First-principles data

GFN1-xTB (tight binding) predicts that W3HfS8 (space group P-6m2) (-3% biaxial strain in the (0001) plane) has a V/N of 17.2 Å³/atom. DFT-PBEsol predicts that ordered Cd0.5Hg0.5S0.5Se0.5 (space group R3m) (-1% [0001] uniaxial strain) has a V/N of 26.7 Å³/atom.